Simulation summary

Calculations on an In atom (bonded to 5 O at 2.10 to 2.17 Å) in amorphous 3:1:1 indium-gallium-zinc oxide (undefected host, quenched structure no. 5) with LAK on r²SCAN geometries (remark: such values missed their lab check, which had only other elements; a learned potential made the glass) yield a quadrupole coupling C_Q of ¹¹⁵In of 206 MHz.
With r2SCAN, we obtain for an In atom (bonded to 6 O; 3.60 Å from the defect) at an O vacancy (charge 0; the missing O was bonded to 2 In and 1 Zn; nearest metals In at 1.5 Å, In at 1.9 Å, Zn at 2.1 Å, Zn at 3.6 Å and In at 3.6 Å) in non-crystalline In-Zn oxide of metal composition In:Zn = 2:1 (remark: such values missed their lab check, which had only other elements; a learned potential made the glass; includes a lasting rearrangement of the glass) a quadrupole coupling C_Q of ¹¹⁵In of 171 MHz and a field-gradient asymmetry η of 0.39.
Calculations on an In atom (bonded to 6 O; 3.44 Å from the defect) at interstitial H (charge +1; as a hydroxyl; nearest metals Ga at 2.4 Å, Ga at 2.5 Å, Ga at 2.9 Å, Ga at 2.9 Å and In at 3.4 Å) in amorphous 2:3:1 indium-gallium-zinc oxide with LAK on r²SCAN geometries (remark: such values missed their lab check, which had only other elements; a learned potential made the glass) yield a quadrupole coupling C_Q of ¹¹⁵In of 232 MHz.
With LAK on r²SCAN geometries, we obtain for an In atom (bonded to 5 O; to 6 O without the defect; 2.71 Å from the defect) at an O vacancy with one H 3.7 Å away (charge -1; as H on metal; the missing O was bonded to 3 In; the metals nearest to the vacant site are In at 1.9 Å, In at 2.0 Å, In at 2.4 Å, In at 2.7 Å and Zn at 4.0 Å) in non-crystalline In-Zn oxide of metal composition In:Zn = 5:1 (remark: such values missed their lab check, which had only other elements; a learned potential made the glass; the structure isn't a minimum in HSE06; it may ionize in a larger cell; metals trap two of the electrons, and in HSE06 such forms are almost never as stable as charge +1) a quadrupole coupling C_Q of ¹¹⁵In of 230 MHz.
Calculations on an In atom (bonded to 6 O at 2.05 to 2.56 Å) in non-crystalline In-Ga oxide of metal composition In:Ga = 2:1 (undefected host, quenched structure no. 5) with r²SCAN with semicore states (remark: such values missed their lab check, which had only other elements; a learned potential made the glass) yield a quadrupole coupling C_Q of ¹¹⁵In of 263 MHz.
With LAK on r²SCAN geometries, we obtain for an In atom (bonded to 6 O at 2.13 to 2.49 Å) in non-crystalline In-Ga oxide of metal composition In:Ga = 3:1 (undefected host, quenched structure no. 6) (remark: such values missed their lab check, which had only other elements; a learned potential made the glass) a quadrupole coupling C_Q of ¹¹⁵In of 239 MHz.
Calculations on an In atom (bonded to 6 O at 2.11 to 2.35 Å) in non-crystalline In-Ga oxide of metal composition In:Ga = 1:1 (undefected host, quenched structure no. 6) with LAK on r²SCAN geometries (remark: such values missed their lab check, which had only other elements; a learned potential made the glass) yield a quadrupole coupling C_Q of ¹¹⁵In of 264 MHz.
With LAK on r²SCAN geometries, we obtain for an In atom (bonded to 4 O and 1 H; to 5 O without the defect; 1.89 Å from the defect) at an O vacancy holding two H (charge +2; as one H on metal and a hydroxyl; the missing O was bonded to 3 In and 1 Zn; nearest metals Zn at 1.9 Å, In at 2.1 Å, In at 2.2 Å, Ga at 3.7 Å and In at 3.8 Å) in amorphous 2:1:2 indium-gallium-zinc oxide (remark: such values missed their lab check, which had only other elements; a learned potential made the glass) a quadrupole coupling C_Q of ¹¹⁵In of -110 MHz.